[r2SCAN] Co2Ni2SiGe3 [Pm]: ρ = 7.812 g/cc, mean NN distance = 2.307 Å, a = 5.133 Å, unit-cell edge length b = 3.381 Å, lattice constant c = 5.894 Å, conventional unit cell angle β = 90.35 degrees
[PBEsol] Fe2TaNbO8 [No. 44] (remark: not the ground state): ρ = 6.389 g/cc, mean NN distance = 1.944 Å, a = 6.621 Å, unit-cell edge length b = 6.632 Å, lattice constant c = 6.079 Å, ⟨dNN⟩ (Fe site, 6-fold coordination) = 2.024 Å
[PBE] Zn2Hg2S3Se [R3m]: ρ = 6.055 g/cc, mean NN distance = 2.429 Å, a = 4.085 Å, lattice constant c = 40.26 Å, ⟨dNN⟩ (Zn site, 4-fold coordination) = 2.441 Å
[PBEsol] Rb2YTe2F [Cmmm]: ρ = 4.552 g/cc, mean NN distance = 2.850 Å, a = 8.750 Å, unit-cell edge length b = 9.048 Å, lattice constant c = 4.921 Å, ⟨dNN⟩ (Rb site, 8-fold coordination) = 3.403 Å
[PBEsol] Ni3Cu3Sb2 [No. 115]: ρ = 9.608 g/cc, mean NN distance = 2.644 Å, a = 3.739 Å, lattice constant c = 7.546 Å, ⟨dNN⟩ (Ni site, 12-fold coordination) = 2.652 Å
[PBEsol] CoPd [P4/mmm]: ρ = 10.77 g/cc, mean NN distance = 2.618 Å, a = 2.631 Å, lattice constant c = 3.683 Å, ⟨dNN⟩ (Pd site, 12-fold coordination) = 2.622 Å
[PBE+D3(BJ)] ordered Sn0.75Ge0.25O2 [No. 10]: ρ = 5.879 g/cc, mean NN distance = 2.037 Å, a = 7.058 Å, unit-cell edge length b = 3.148 Å, lattice constant c = 7.178 Å, conventional unit cell angle β = 99.64 degrees
[PBEsol] SnO2 [No. 15]: ρ = 5.554 g/cc, mean NN distance = 1.980 Å, a = 6.344 Å, unit-cell edge length b = 14.34 Å, lattice constant c = 8.048 Å, conventional unit cell angle β = 99.97 degrees; vs lab value: SnO2 (tetragonal, P42/mnm): density = 6950 kg/m³ (293 K)